According to RPBE, HfSnSe4 [P2/m] (remark: doubtful: it includes the strain energy of another functional's geometry) has a heat of formation of -0.69 eV atom⁻¹.
At the SevenNet-0 (machine-learned potential) level, Hf2Zr2Si3GeO16 [P-4m2] shows a heat of formation of -3.02 eV atom⁻¹.
According to GGA-PBE, Ba3Pb7Ge2 [C2/m] has a heat of formation of -0.35 eV atom⁻¹.
According to r2SCAN+D3(BJ)-ATM, Li3AlGa2S6 [C2] has a heat of formation of -1.12 eV atom⁻¹.
At the vdW-DF-cx level, In6Se5S [Cm] (remark: doubtful: it includes the strain energy of another functional's geometry) shows a heat of formation of -0.53 eV atom⁻¹.
At the DFT-LDA level, Hg2PBr [R3m] shows a heat of formation of -0.15 eV atom⁻¹.
According to PET-OMat-S (machine-learned potential), Hg3Cd2SeTe4 [Cm] has a heat of formation of -0.29 eV atom⁻¹.
At the LAK level, Sr2HfZrO6 [P4/mbm] (remark: doubtful: it includes the strain energy of another functional's geometry) shows a heat of formation of -3.70 eV atom⁻¹.
At the GGA-PBEsol level, HfTi5N6 [C2/m] shows a heat of formation of -1.94 eV atom⁻¹.
According to MACE-MPA-0 (machine-learned potential), Li4CaPbTa4O14 [Cmmm] has a heat of formation of -2.77 eV atom⁻¹.
According to r²SCAN, CdP2SnS6 [R-3] (remark: doubtful: it includes the strain energy of another functional's geometry) has a heat of formation of -0.45 eV atom⁻¹.
According to r²SCAN, In4Ga2AsP5 [Cm] has a heat of formation of -0.41 eV atom⁻¹.
According to r²SCAN, a 2D form of NbWTe2S2 (remark: doubtful: it includes the strain energy of another functional's geometry) has a heat of formation of -0.65 eV atom⁻¹.
According to PBE+D3(BJ), TiPBr [Pmmn] has a heat of formation of -1.01 eV atom⁻¹.
According to GGA-PBEsol, WTa [Cmmm] has a heat of formation of -0.06 eV atom⁻¹.
At the GGA-PBEsol level, Zn4Sn2SiGeN8 [P1] shows a heat of formation of -0.32 eV atom⁻¹.
At the SCAN level, NbW2MoS8 [P-6m2] (remark: doubtful: it includes the strain energy of another functional's geometry) shows a heat of formation of -0.97 eV atom⁻¹.
At the r²SCAN level, Cs4PBr [R-3m] (remark: doubtful: it includes the strain energy of another functional's geometry) shows a heat of formation of -0.89 eV atom⁻¹.
According to LAK, PdSeS [P21/c] (remark: doubtful: it includes the strain energy of another functional's geometry) has a heat of formation of -0.29 eV atom⁻¹.
At the GGA-PBE level, Y2ScAlO6 [R3] (remark: doubtful: it includes the strain energy of another functional's geometry) shows a heat of formation of -3.37 eV atom⁻¹.
According to PBE+D3(BJ), Cs6Cu2SO [P-3m1] has a heat of formation of -0.34 eV atom⁻¹.
According to rev-vdW-DF2, ZrTiNbN3 [Imm2] (remark: doubtful: it includes the strain energy of another functional's geometry) has a heat of formation of -1.66 eV atom⁻¹.
According to MACE-MPA-0 (machine-learned potential), 2H-ScCuO2 has a heat of formation of -2.51 eV atom⁻¹.
As measured, Ta2O5 (phase not stated) has a formation enthalpy of -2031.8 kJ/mol, or -3.0083 eV/atom. At the revPBE level, Ta2O5 [Pmmn] (remark: doubtful: it includes the strain energy of another functional's geometry) shows a heat of formation of -2.73 eV atom⁻¹.